{"compound": "In3Al3B2N8", "space_group": "Cmm2", "system": "Sn substituting for In (site 2 of 2), 1 in 6", "method": "HSE06", "remark": "doubtful: a hybrid seldom loses a moment, so this one has probably kept a false state from its start", "calculated maximum bandgap in the neighbourhood of the Fermi energy [eV]": 1.355, "calculated HOMO-LUMO gap [eV]": 0.000, "net spin magnetic moment per cell [μB]": 0.000, "largest local magnetic moment (spin contribution) [μB]": 0.000}
{"compound": "CuAgSrGe2", "space_group": "I-4m2, tetragonal", "system": "neutral missing Sr atom (V_Sr), 25-atom supercell, elemental reference states", "method": "PBEsol", "defect formation enthalpy ΔHf [eV]": 3.82}
{"compound": "Cr4Mo(100) slab", "space_group": "I4/m, tetragonal", "system": "thickness t = 16.1 Å", "method": "LDA", "work function [eV]": 4.63}
{"compound": "Rb2NiF4", "space_group": "I4/mmm", "method": "HSE06", "calculated HOMO-LUMO gap [eV]": 6.260, "largest local magnetic moment (spin contribution) [μB]": 1.780}